Computed values

harmonic transition-state theory on RPBE//rev-vdW-DF2 run on on Ir(100), the step Ir(cyclo-C(CH2CH2)CHCHCHCH)(a) → Ir(a) + cyclo-C(CH2CH2)CHCHCHCH(a) (remark: the surface itself rearranges; the barrier may be far too high, as the path may not begin at the reactant's lowest pose; only an estimate, as no saddle converged) finished: log10 of the site-normalized backward rate constant in s⁻¹ at unit coverages, 300 °C = 6.3
harmonic transition-state theory on r²SCAN+rVV10//rev-vdW-DF2 run on reaction cyclo[C(CH3)(NCH3)N(CH3)SiH2]* → SiH2N(C(CH3)(NCH3))(CH3)* on Ni/Si-terminated NiSi(010) (axes b < a < c) (remark: the same calculation in rev-vdW-DF2 missed its lab check on barriers; the barrier may be far too high, as the path may not begin at the reactant's lowest pose; the path may not begin at the reactant's pose) finished: log₁₀ of the backward rate constant kb (s⁻¹) at 300 °C = 1.4
harmonic transition-state theory on RPBE//rev-vdW-DF2 run on CH3CH2OH* → CH3CH2O* + H* on acac-precovered Rh(111) (1.9 acac/nm²), 1.57 nm² cell, acac: acetylacetonate (remark: the barrier may be too high, as the path starts above the reactants' lowest state) finished: log10 of the site-normalized backward rate constant in s⁻¹ at unit coverages, 300 °C = 6.6
harmonic transition-state theory on rev-vdW-DF2 run on reaction Ru(C2H5)Cp(CO)2* + O* → Ru(C2H5)Cp(CO)* + CO2* on Ru(10-11) (remark: this method missed its lab check on barriers; a bond is so stretched that an adsorbate may be little more than its pieces; the saddle is only one stage's, and another may be higher; the barrier may be far too high, as the path may not begin at the reactant's lowest pose; DFT didn't follow the whole path) finished: log10 of the site-normalized backward rate constant in s⁻¹ at unit coverages, 300 °C = -2.8
harmonic transition-state theory on rev-vdW-DF2 run on SiH3Cl(ads) → SiH3(ads) + Cl(ads) on Si-terminated PtSi(011), axes b < a < c, at an F precoverage of 5.1 nm⁻², lateral cell area: 1.58 nm² (remark: this method missed its lab check on clean surfaces' barriers; the surface itself rearranges; the layer rearranges into a higher form than its reference, and a lower one may exist) finished: log10 of the site-normalized backward rate constant in s⁻¹ at unit coverages, 300 °C = 1.7
harmonic transition-state theory on rev-vdW-DF2 run on reaction CoH(tmeda)Cl* → Co(tmeda)Cl* + H* on Co(0001), tmeda: tetramethylethylenediamine (remark: this method missed its lab check on barriers; a pose with a barely broken bond is lower; only an estimate, as no saddle converged) finished: log10 of the site-normalized backward rate constant in s⁻¹ at unit coverages, 300 °C = 10.4
harmonic transition-state theory on rev-vdW-DF2 run on SiH4* → SiH3* + H* on acac-precovered Mo(110) (2.3 acac/nm²), 1.75 nm² cell, acac: acetylacetonate (remark: this method missed its lab check on clean surfaces' barriers; the layer has a lower arrangement that the search missed; no saddle, as the path falls straight to the products) finished: log10 of the site-normalized backward rate constant in s⁻¹ at unit coverages, 300 °C = 9.8, log10 of the reactive sticking coefficient at 300 °C, neglecting site blocking by the layer = 0.0
harmonic transition-state theory on r²SCAN+rVV10//rev-vdW-DF2 run on W–Cl bond cleavage (WCl* → W* + Cl*) on the O-covered (14.5 atoms/nm²) Si termination of tetragonal WSi2(112), lateral cell area: 1.24 nm² (remark: the same calculation in rev-vdW-DF2 missed its lab check on clean surfaces' barriers; the surface itself rearranges; the layer rearranges into a higher form than its reference, and a lower one may exist; an adsorbed state may be short-lived; the layer has a lower arrangement that the search missed; the barrier may be too high, as the path starts above the reactants' lowest state; may include a further rebuilding of the surface; no saddle, and the path may rise further) finished: log10 of the site-normalized backward rate constant in s⁻¹ at unit coverages, 300 °C = -4.6
harmonic transition-state theory on optB88-vdW//rev-vdW-DF2 run on SiH2Cl2* → SiHCl2* + H* step on Co/Si-terminated CoSi(100) carrying 0.6 preadsorbed 1,4-diisopropyl-1,4-diazabutadiene (iPr-dad) ligands per nm², 1.56 nm² cell, iPr-dad: 1,4-diisopropyl-1,4-diazabutadiene (remark: the same calculation in rev-vdW-DF2 missed its lab check on clean surfaces' barriers) finished: log10 of the site-normalized backward rate constant in s⁻¹ at unit coverages, 300 °C = 10.5, log10 of the reactive sticking coefficient at 300 °C, neglecting site blocking by the layer = 0.0
harmonic transition-state theory on r²SCAN+rVV10//rev-vdW-DF2 run on reaction SiH3CH3* → SiH2CH3* + H* on Ru/Si-terminated CsCl-type RuSi(110) with 2.1 trimethylenemethane (tmm) per nm² preadsorbed, 0.97 nm² cell, tmm: trimethylenemethane (remark: the same calculation in rev-vdW-DF2 missed its lab check on clean surfaces' barriers) finished: log10 of the site-normalized backward rate constant in s⁻¹ at unit coverages, 300 °C = 6.9, log10 of the reactive sticking coefficient at 300 °C, neglecting site blocking by the layer = 0.0
harmonic transition-state theory on RPBE//rev-vdW-DF2 run on elementary reaction MoOCl4(ads) + SiI3(ads) → MoOCl3(ads) + SiClI3(ads) on Si-terminated hex-MoSi2(10-11) (remark: the surface itself rearranges; the path may rise further; only an estimate, as no saddle converged; further bonds break past the saddle) finished: log10 of the site-normalized backward rate constant in s⁻¹ at unit coverages, 300 °C = -2.0
harmonic transition-state theory on r²SCAN+rVV10//rev-vdW-DF2 run on Al(acac)(CH3)2* → Al(acac)(CH3)* + CH3* on Pt(111), acac: acetylacetonate (remark: the same calculation in rev-vdW-DF2 missed its lab check on barriers) finished: log10 of the site-normalized backward rate constant in s⁻¹ at unit coverages, 300 °C = -0.5, log10 of the reaction probability per gas-surface collision at 300 °C = 0.0
harmonic transition-state theory on RPBE//rev-vdW-DF2 run on the reaction SiH2Cl2* → SiH2Cl* + Cl* on Si-terminated NbSi2(10-12) precovered with 7.8 CH3O per nm², 1.53 nm² cell (remark: the surface itself rearranges; the layer rearranges into a higher form than its reference, and a lower one may exist; only an estimate, as no saddle converged; further bonds break past the saddle) finished: log10 of the site-normalized backward rate constant in s⁻¹ at unit coverages, 300 °C = 3.7, log10 of the reactive sticking coefficient at 300 °C, neglecting site blocking by the layer = -30.6
harmonic transition-state theory on RPBE//rev-vdW-DF2 run on the reaction SiH2I2* → SiH2I* + I* on Si-terminated CoSi2(111) precovered with 1.8 PF3 per nm², 1.12 nm² cell finished: log10 of the site-normalized backward rate constant in s⁻¹ at unit coverages, 300 °C = -0.4
harmonic transition-state theory on rev-vdW-DF2 run on surface step Al(CH3)3Cl* + Cu* → Al(CH3)2Cl* + Cu(CH3)* on the Al/Cu-terminated (101) surface of θ-CuAl2 (remark: this method missed its lab check on barriers; the barrier may be too low, as DFT didn't follow the whole path) finished: log10 of the site-normalized backward rate constant in s⁻¹ at unit coverages, 300 °C = 5.2
harmonic transition-state theory on optB88-vdW//rev-vdW-DF2 run on the reaction H2* + O* → OH* + H* on Si-terminated Mo3Si(110) precovered with 14.8 O per nm², 1.35 nm² cell (remark: the same calculation in rev-vdW-DF2 missed its lab check on clean surfaces' barriers; the surface itself rearranges; the layer rearranges into a higher form than its reference, and a lower one may exist; the layer has a lower arrangement that the search missed; may be too fast, as any rise to the separated fragments isn't counted) finished: log10 of the site-normalized backward rate constant in s⁻¹ at unit coverages, 300 °C = -11.3